First-principles data

## Rb2BaSn2Te4 (space group C2/m, monoclinic)
r2SCAN+rVV10 results
average Bader volume of Rb: 29.8 Å³
average Bader volume of Ba: 29.0 Å³
average Bader volume of Sn: 28.6 Å³
average Bader volume of Te: 51.7 Å³

## SbO2F (space group C2/c, monoclinic)
DFT-r2SCAN results
average Bader volume of Sb: 8.9 Å³
average Bader volume of O: 14.2 Å³
average Bader volume of F: 13.0 Å³

## Ba3CdRe2O9 (space group P-3m1, trigonal)
DFT-r2SCAN results
average Bader volume of Ba: 21.8 Å³
average Bader volume of Cd: 12.7 Å³
average Bader volume of Re: 10.2 Å³
average Bader volume of O: 12.4 Å³

## ordered Ba0.5Sr0.5Ge (space group Pmc21, orthorhombic)
DFT-r2SCAN results
average Bader volume of Ba: 30.3 Å³
average Bader volume of Sr: 22.7 Å³
average Bader volume of Ge: 35.0 Å³

## La2Pt5Ga4 (space group Fmmm, orthorhombic)
DFT-r2SCAN results
average Bader volume of La: 21.8 Å³
average Bader volume of Pt: 22.7 Å³
average Bader volume of Ga: 14.1 Å³

## TiNbCu (space group P21/m, monoclinic)
DFT-r2SCAN results
average Bader volume of Ti: 11.6 Å³
average Bader volume of Nb: 18.7 Å³
average Bader volume of Cu: 16.2 Å³

## Sr4PdAg2 (space group C2/m)
DFT-r2SCAN results
average Bader volume of Sr: 27.6 Å³
average Bader volume of Pd: 50.6 Å³
average Bader volume of Ag: 41.7 Å³

## TlMnScBr6 (space group P-31c, trigonal)
r2SCAN+U+rVV10 results
average Bader volume of Tl: 32.5 Å³
average Bader volume of Mn: 12.2 Å³
average Bader volume of Sc: 10.4 Å³
average Bader volume of Br: 38.3 Å³

## Ce3MgAlS7 (space group P63)
DFT-r2SCAN results
average Bader volume of Ce: 20.2 Å³
average Bader volume of Mg: 5.4 Å³
average Bader volume of Al: 5.0 Å³
average Bader volume of S: 28.7 Å³

## Lu2Co2Pb (space group Cmmm, orthorhombic)
DFT-r2SCAN results
average Bader volume of Lu: 15.8 Å³
average Bader volume of Co: 18.0 Å³
average Bader volume of Pb: 33.4 Å³

## Ti2Ni2IrCuAl2 (space group P-4m2, tetragonal)
DFT-r2SCAN results
average Bader volume of Ti: 9.3 Å³
average Bader volume of Ni: 15.8 Å³
average Bader volume of Ir: 24.9 Å³
average Bader volume of Cu: 16.9 Å³
average Bader volume of Al: 6.9 Å³

## PdGeSb (space group P21/c, monoclinic)
DFT-r2SCAN results
average Bader volume of Pd: 18.6 Å³
average Bader volume of Ge: 18.3 Å³
average Bader volume of Sb: 24.5 Å³

## Ca6SbSe4 (space group Cmcm, orthorhombic)
r2SCAN+rVV10 results
average Bader volume of Ca: 15.2 Å³
average Bader volume of Sb: 55.8 Å³
average Bader volume of Se: 38.5 Å³

## Rb3CuHg2F9 (space group C2/m, monoclinic)
r2SCAN+U results
average Bader volume of Rb: 25.1 Å³
average Bader volume of Cu: 8.8 Å³
average Bader volume of Hg: 17.4 Å³
average Bader volume of F: 14.9 Å³

## K2SnSbH (space group P21/m, monoclinic)
r2SCAN+rVV10 results
average Bader volume of K: 23.9 Å³
average Bader volume of Sn: 39.7 Å³
average Bader volume of Sb: 54.9 Å³
average Bader volume of H: 13.8 Å³

## Sr2P2TeO9 (space group P-1, triclinic)
DFT-r2SCAN results
average Bader volume of Sr: 17.0 Å³
average Bader volume of P: 2.8 Å³
average Bader volume of Te: 17.5 Å³
average Bader volume of O: 15.2 Å³

## SrCoSn2 (space group Cmcm, orthorhombic)
DFT-r2SCAN results
average Bader volume of Sr: 20.1 Å³
average Bader volume of Co: 18.2 Å³
average Bader volume of Sn: 31.2 Å³

## TiTaRhIr (space group I-4m2)
DFT-r2SCAN results
average Bader volume of Ti: 9.3 Å³
average Bader volume of Ta: 13.4 Å³
average Bader volume of Rh: 17.6 Å³
average Bader volume of Ir: 21.0 Å³

## K2AuSb (space group Cmcm, orthorhombic)
r2SCAN+rVV10 results
average Bader volume of K: 23.6 Å³
average Bader volume of Au: 36.5 Å³
average Bader volume of Sb: 47.7 Å³

## Sc4Rh5Ga (space group P4/mmm)
DFT-r2SCAN results
average Bader volume of Sc: 9.9 Å³
average Bader volume of Rh: 21.4 Å³
average Bader volume of Ga: 12.3 Å³

## Li5Fe3Sn2O10 (space group P-1, triclinic)
r2SCAN+U results
average Bader volume of Li: 3.1 Å³
average Bader volume of Fe: 8.6 Å³
average Bader volume of Sn: 9.7 Å³
average Bader volume of O: 13.6 Å³

## KFeCr2O8 (space group C2/m, monoclinic)
r2SCAN+U results
average Bader volume of K: 20.1 Å³
average Bader volume of Fe: 7.4 Å³
average Bader volume of Cr: 7.3 Å³
average Bader volume of O: 16.7 Å³

## C5H6N2O3 (space group P21/c)
r2SCAN+rVV10 results
average Bader volume of C: 8.6 Å³
average Bader volume of H: 3.8 Å³
average Bader volume of O: 17.4 Å³
average Bader volume of N: 13.1 Å³

## Ti10CoSb5 (space group I422, tetragonal)
DFT-r2SCAN results
average Bader volume of Ti: 12.7 Å³
average Bader volume of Co: 18.8 Å³
average Bader volume of Sb: 28.0 Å³